At the r2SCAN meta-GGA level, an O atom (bonded to 2 In and 1 Zn; 2.73 Å from the defect) at an O vacancy holding one H (charge +1; as H on metal; the missing O was bonded to 1 In and 2 Zn; nearest metals In at 1.9 Å, Zn at 2.2 Å, Zn at 2.3 Å, Zn at 3.3 Å and In at 4.1 Å) in InGaZnO₄ (amorphous, low density, 5.24 g/cm³) (remark: such values missed their lab check; a learned potential made the glass; includes a lasting rearrangement of the glass) shows a quadrupole coupling C_Q of ¹⁷O of 6.22 MHz and a field-gradient asymmetry η of 0.28.
At the LAK on r²SCAN geometries level, an O atom (bonded to 2 In and 1 Ga; 2.37 Å from the defect) at interstitial H (charge -1; as H on metal; nearest metals Ga at 1.6 Å, In at 1.9 Å, Ga at 2.7 Å, In at 2.9 Å and Ga at 3.0 Å) in a-InGaO (In:Ga = 1:1) (remark: such values missed their lab check; a learned potential made the glass; usually not the lowest form at this charge) shows a quadrupole coupling C_Q of ¹⁷O of 3.24 MHz.
According to r2SCAN meta-GGA, an O atom (bonded to 3 Ga; 2.65 Å from the defect) at interstitial H (charge -1; as H on metal; nearest metals Ga at 1.6 Å, Ga at 2.5 Å, Ga at 2.6 Å, Ga at 2.8 Å and Ga at 3.7 Å) in Ga₂O₃ with an amorphous structure (remark: such values missed their lab check; a learned potential made the glass; usually not the lowest form at this charge; includes a lasting rearrangement of the glass) has a quadrupole coupling C_Q of ¹⁷O of 6.20 MHz and a field-gradient asymmetry η of 0.48.
According to LAK on r²SCAN geometries, an O atom (bonded to 3 Ga; 3.42 Å from the defect) (the higher in coupling of 2 such) at an O vacancy holding one H (charge +1; as H on metal; the missing O was bonded to 2 Ga and 1 Zn; nearest metals Ga at 1.9 Å, Ga at 2.0 Å, Ga at 3.2 Å, Ga at 3.3 Å and Zn at 3.5 Å) in a-GaZnO (Ga:Zn = 5:1) (remark: such values missed their lab check; a learned potential made the glass) has a quadrupole coupling C_Q of ¹⁷O of 5.95 MHz.
According to r2SCAN meta-GGA, an O atom (bonded to 2 In and 1 Zn; 2.91 Å from the defect) at interstitial H (charge -1; as a hydroxyl; nearest metals Zn at 2.3 Å, Zn at 2.4 Å, In at 2.7 Å, In at 2.7 Å and In at 3.1 Å) in amorphous mixed oxide of indium, gallium and zinc in the atomic proportions 5:1:6 (remark: such values missed their lab check; a learned potential made the glass; metals trap two of the electrons, and in HSE06 such forms are almost never as stable as charge +1; includes a lasting rearrangement of the glass) has a quadrupole coupling C_Q of ¹⁷O of -5.10 MHz and a field-gradient asymmetry η of 0.81.
According to LAK on r²SCAN geometries, an O atom (bonded to 2 In, 1 Ga and 1 Zn; 3.99 Å from the defect) at interstitial H (charge -1; as a hydroxyl; nearest metals In at 2.6 Å, In at 2.7 Å, In at 2.7 Å, In at 2.8 Å and In at 2.9 Å) in amorphous mixed oxide of indium, gallium and zinc in the atomic proportions 10:1:1 (remark: such values missed their lab check; a learned potential made the glass; it may ionize in a larger cell; metals trap two of the electrons, and in HSE06 such forms are almost never as stable as charge +1) has a quadrupole coupling C_Q of ¹⁷O of 3.48 MHz.
According to r2SCAN meta-GGA, an O atom (bonded to 2 In and 1 Zn; 2.91 Å from the defect) at interstitial H (charge -1; as H on metal; nearest metals In at 1.7 Å, Zn at 2.8 Å, In at 3.1 Å, Ga at 3.2 Å and Ga at 3.2 Å) in amorphous mixed oxide of indium, gallium and zinc in the atomic proportions 3:2:1 (remark: such values missed their lab check; a learned potential made the glass; usually not the lowest form at this charge; the sign means little, as η is near 1) has a quadrupole coupling C_Q of ¹⁷O of 4.55 MHz and a field-gradient asymmetry η of 0.94.
According to r²SCAN with semicore states, an O atom (bonded to 3 Ga at 1.84 to 2.08 Å) in amorphous mixed oxide of indium, gallium and zinc in the atomic proportions 1:3:2 (pristine, quenched model 7) (remark: such values missed their lab check; a learned potential made the glass) has a quadrupole coupling C_Q of ¹⁷O of 5.12 MHz.
According to HSE06 on r²SCAN geometries, an O atom (bonded to 3 Ga at 1.84 to 1.97 Å) in a-InGaO (In:Ga = 1:5) (pristine, quenched model 1) (remark: such values missed their lab check; a learned potential made the glass) has a quadrupole coupling C_Q of ¹⁷O of 4.92 MHz.
According to HSE06 on r²SCAN geometries, an O atom (bonded to 2 In and 2 Zn at 2.04 to 2.28 Å) in amorphous mixed oxide of indium, gallium and zinc in the atomic proportions 4:1:1 (pristine, quenched model 1) (remark: such values missed their lab check; a learned potential made the glass) has a quadrupole coupling C_Q of ¹⁷O of 1.90 MHz.
At the HSE06 on r²SCAN geometries level, an O atom (bonded to 1 In, 1 Ga and 1 Zn; 3.04 Å from the defect) at an O vacancy (charge 0; the missing O was bonded to 2 In, 1 Ga and 1 Zn; nearest metals In at 1.5 Å, In at 1.7 Å, Ga at 2.3 Å, Zn at 2.9 Å and Ga at 3.4 Å) in amorphous In-Ga-Zn oxide (In:Ga:Zn = 3:1:2) (remark: such values missed their lab check; a learned potential made the glass; includes a lasting rearrangement of the glass) shows a quadrupole coupling C_Q of ¹⁷O of 5.03 MHz.
According to HSE06 on r²SCAN geometries, an O atom (bonded to 2 Ga and 1 Zn; 3.43 Å from the defect) at interstitial H (charge -1; as a hydroxyl; nearest metals Zn at 2.4 Å, Ga at 2.5 Å, Zn at 2.6 Å, Ga at 2.7 Å and Zn at 2.7 Å) in amorphous In-Ga-Zn oxide (In:Ga:Zn = 1:2:1) (remark: such values missed their lab check; a learned potential made the glass; it may ionize in a larger cell; metals trap two of the electrons, and in HSE06 such forms are almost never as stable as charge +1) has a quadrupole coupling C_Q of ¹⁷O of 4.82 MHz.